Computed values

HSE06 hybrid DFT predicts that substitutional Y on the Hf site complexed with substitutional N on the O site in hafnium orthosilicate in I4_1/amd (remark: N_O–Y_Hf(+4) may not be converged; the host may rearrange around N_O–Y_Hf(+4); shallow levels aren't counted) has a most positive stable charge state of 4 e.

r2SCAN meta-GGA gives TiVN2 (100) in P4/mmm (top layer a half-occupied layer of VN, then TiN) a direction-averaged surface stress (tensile positive) of 0.4 N/m.

DD-RSH-CAM predicts that the Mo self-interstitial in 2H-molybdenum(IV) selenide in P6_3/mmc (remark: The perfect crystal gains by a distortion that a defect or a carrier set off in another calculation, so it is probably unstable at 0 K, and these numbers are for the undistorted form) has a (3+/2+) defect level above the top of the valence band of 0.15 eV, a (3+/2+) defect level below the bottom of the conduction band of 1.29 eV, a (2+/1+) defect level above the top of the valence band of 0.91 eV, a (2+/1+) defect level below the bottom of the conduction band of 0.54 eV, a (1+/0) defect level above the top of the valence band of 1.30 eV and a (1+/0) defect level below the bottom of the conduction band of 0.15 eV.

r2SCAN meta-GGA predicts that CuMg6ZnO8 (001) in P4/mmm (top layer CuMgO2, then Mg2O2 and, on the other side, top layer Mg2O2, then MgZnO2) has an averaged surface energy E_surf of 1.01 J m⁻² and a half the trace of the mean surface stress tensor (tensile positive) of 4.7 N/m.

HSE06 hybrid DFT predicts that a Ga monovacancy complexed with substitutional In on the Ga site in β-gallia in C2/m (remark: In_Ga–v_Ga can rearrange into a lower defect) has a total spin moment for q = -1 of 2 μ_B and a total spin moment for q = -2 of 1 μ_B.

r2SCAN with HSE06 band edges gives Al on Ge's site in La3CuGeS7 in P63 (in the growth that favours it most) (remark: further charges may be stable) a charge-state +1 formation energy (EF at the VB maximum) of 0.76 eV, a charge-state 0 formation energy (EF at the VB maximum) of 0.32 eV and a charge-state -1 formation energy (EF at the VB maximum) of 0.74 eV.

r2SCAN meta-GGA predicts that zinc pyrovanadate (001) in P-1 (top layer 2 O, then Zn) has a vertical relaxation of surface oxygen (negative towards the centre of the slab) of 0.21 angstrom.

r2SCAN meta-GGA gives MnPd2As (110) in Fm-3m (top layer MnPd2As, then MnPd2As) an E_vac − EF of 4.47 eV.

r2SCAN meta-GGA predicts that diffusion of interstitial O in β-trisilicon tetranitride (charge state -2) (remark: this method missed its lab check) has a diffusion barrier along [0 0 1] of 0.56 eV.

HSE06 hybrid DFT gives La vacancy in La2O2(SO4) in C2/c a (2+/1+) defect level above the top of the valence band of 1.30 eV, a (2+/1+) defect level below the bottom of the conduction band of 5.49 eV, a (1+/0) defect level above the top of the valence band of 1.44 eV and a (1+/0) defect level below the bottom of the conduction band of 5.36 eV.

r2SCAN+rVV10 predicts that ordered ZnTe0.75Se0.25 (110) in P-43m (top layer Zn2TeSe, then Zn2Te2, from the bulk band edges) has an electron affinity of 3.86 eV.

r2SCAN meta-GGA gives Ba2InSn (001) in P2_1/m (top layer Ba, then Sn) a vertical relaxation of surface barium (negative towards the centre of the slab) of -0.28 angstrom.

r2SCAN meta-GGA predicts that Zn2OS (101) in I-42d (top layer a half-occupied layer of Zn, then S) has a direction-averaged surface stress (tensile positive) of 2.0 N/m.

r2SCAN+rVV10 predicts that TiSn2Se6 in C2/m has an energy above the hull (EAH) of 53 meV/atom, a crystal binding energy relative to isolated atoms of 3.79 eV per atom, a calculated density of 5.50 g/cm3 and a formation energy per atom including spin-orbit coupling of -0.674 eV per atom.

r2SCAN meta-GGA gives LaNiGe2 (010) in Cmcm (top layer Ge, then La) a vertical relaxation of surface germanium (negative towards the centre of the slab) of -0.16 angstrom.

HSE06 hybrid DFT gives Be on Ga's site next to Mn on Ga's site in wurtzite GaN in P63mc a total spin moment for q = +1 of 2 μ_B, a total spin moment for q = 0 of 3 μ_B, a total spin moment for q = -1 of 4 μ_B and a total spin moment for q = -2 of 5 μ_B.

r2SCAN+U gives the (110) surface of Sr3Co2O5Cl2 in Imm2 (ending in CoO over O and, on the other side, ending in Cl over Sr) an averaged surface energy E_surf of 0.80 J m⁻² and a half the trace of the mean surface stress tensor (tensile positive) of 1.6 N/m.

r2SCAN meta-GGA predicts that a random alloy of Zr5Pt0.75Ir2.25 in P6_3/mcm has an alloy mixing energy E_mix of -3.6 meV/atom, an interaction parameter Ω of -0.052 eV per shared site, a calculated density of 11.04 g/cm3 and an excess volume relative to Vegard's law of 0.0 %.

r2SCAN+rVV10 predicts that La2CoC (001) in Immm (top layer La, then CoC) has a vertical relaxation of surface lanthanum (negative towards the centre of the slab) of -0.04 angstrom.

HSE06 hybrid DFT gives substitutional Be on the Al site complexed with substitutional B on the Al site in aluminium nitride (remark: the host may rearrange around B_Al–Be_Al(+1); shallow levels aren't counted) a most positive stable charge state of 1 e.

DD-RSH-CAM gives Cl on O's site in Bi(HSeO3)(SeO3) in Cc (site 4a at 0.24 0.23 0.13) a (1+/0) defect level above the top of the valence band of 3.16 eV, a (1+/0) defect level below the bottom of the conduction band of 3.02 eV, a (0/1−) defect level above the top of the valence band of 3.48 eV and a (0/1−) defect level below the bottom of the conduction band of 2.70 eV.

DD-RSH-CAM gives substitutional La on the Ba site in Ba2CaAl2As4 in C2/m a (1+/0) defect level above the top of the valence band of 0.89 eV and a (1+/0) defect level below the bottom of the conduction band of 0.01 eV.

HSE06 hybrid DFT gives Sc4C3 (110) in I-43d (top layer a half-occupied layer of C, then C and Sc, from the bulk band edges) an ionization potential of 3.67 eV.

r2SCAN meta-GGA gives lithium zinc fluorosulphate (101) in Pnma (top layer O (out of S2O2), then SF (out of SOF) and O, from the bulk band edges) an ionization potential of 8.73 eV.